First-principles data

Q: What does MS-PBEl give for a Hg$_3$S$_2$Te(010) slab (Cc) (film 13.0 angstroms in thickness)?
A: The ionization potential is 5.17 eV.

Q: What does r2SCAN+SOC give for the (101) surface of Sr2Sb2Te (I4/mmm) (4.2 Å film)?
A: The ionization potential is 3.33 eV.

Q: What does PBEsol give for an Al$_3$AsInSb$_3$(010) slab (Cm) (film 4.3 angstroms in thickness)?
A: The ionization potential is 5.19 eV.

Q: What does vdW-DF2 give for a sheet of PtSSe$_3$Sn (Cm) (1 monolayer) (remark: doubtful)?
A: The ionization potential is 6.18 eV.

Q: What does PBEsol give for an Al$_2$Ga$_2$N$_3$P(11$\bar{2}$0) slab (R3m) (film 8.2 angstroms in thickness)?
A: The ionization potential is 4.63 eV.

Q: What does HISS+SOC give for an AgNbRb$_2$S$_4$(010) slab (Fddd) (film 16.9 angstroms in thickness)?
A: The ionization potential is 5.79 eV.

Task: estimate the PBEsol result for an Ag$_2$CdGeSe$_3$Te(010) slab (Cm) (film 12.6 angstroms in thickness).
Answer: ionization potential 5.53 eV

Q: What does WC give for a BeS$_2$Zn(010) slab (Pmn2$_1$) (film 7.2 angstroms in thickness)?
A: The ionization potential is 6.00 eV.

Task: estimate the HSEsol result for the (10-11) surface of MgCrO3 (R-3) (8.2 Å film).
Answer: ionization potential 5.29 eV

Task: estimate the HISS result for the (11-20) surface of YbZn2As2 (P-3m1) (4.1 Å film).
Answer: ionization potential 5.04 eV

Q: What does r²SCAN give for a sheet of Ac$_2$At$_2$Sn?
A: The ionization potential is 4.54 eV.

Q: What does LDA give for a CsLa$_2$O$_4$Rb(11$\bar{2}$0) slab (P$\bar{6}$m2) (film 9.3 angstroms in thickness)?
A: The ionization potential is 2.70 eV.